When CuAl3O6 (Pna21) is calculated with r2SCAN, the elastic shear modulus is 104 GPa and the Young's modulus is 268 GPa. When MgSb2Te4 (Fd-3m, No. 227) is calculated with r²SCAN+rVV10, the formation enthalpy is -0.30 eV atom⁻¹. We ran r2SCAN on a neutral O monovacancy (V(O)) in Zr3GeO8 (I-42m, No. 121) (O-rich chemical potentials) and found that its E_f is 4.39 eV. We ran r²SCAN+U on Cs8NbMo3O16 (P-1, No. 2) and found that its volume per atom is 23.4 Å3/atom. When BaThSbS (R3m, No. 160) is calculated with r²SCAN+rVV10, the magnetic moment per atom is 0.00 μB/atom. When MgPtSi (Pnma) is calculated with r2SCAN, the elastic shear modulus is 44 GPa and the Young's modulus is 118 GPa. When Sr5Mg21Ge15 (P4/m, No. 83) is calculated with r2SCAN, the bulk modulus K is 50 GPa. We ran r²SCAN+rVV10 on the (11-1) surface of Ba6SnO2 (C2/m) and found that its work function Φ is 2.36 eV. We ran r2SCAN on the (011) surface of Ba3PO2N2H (Pnma) (remark: about 0.4 eV less on a face of like energy) and found that its depth of the conduction band minimum below the vacuum level in semilocal DFT is -0.23 eV and its ionization potential (semilocal DFT) is 2.52 eV. We ran r²SCAN+rVV10 on Ca2Sn2SeS3 (I4/mmm) and found that its formation enthalpy is -1.43 eV atom⁻¹. We ran HSE06 with spin-orbit coupling on NaAlSi2C3 (P4_2/mmc, No. 131) and found that its offset of the lowest direct bandgap above the fundamental bandgap (HSE06 hybrid functional with spin–orbit interaction) is 0.17 eV and its SOC-induced band gap narrowing (HSE06) is 0.00 eV. When Ca9Y2O12 (C2/m, No. 12) is calculated with HSE06, the formation enthalpy is -3.08 eV atom⁻¹. When WN2 (0001) (P6_3/mmc, No. 194) is calculated with r2SCAN, the work function Φ is 6.74 eV. When Ti5Fe4Tl2 (Cmmm) is calculated with r2SCAN, the volume per atom is 16.0 Å3/atom. When KSr2NF2 (P-3m1) is calculated with r2SCAN, the magnetic moment per atom is 0.00 μB/atom. When Sc5Ta2C6F2 (R-3m, No. 166) is calculated with r2SCAN, the mass density is 6.32 g cm⁻³, the E_compound − E_competing phases is 63 meV per atom, the atomisation energy per atom is 6.93 eV atom⁻¹ and the density of states at the Fermi level is 0.26 per eV per atom.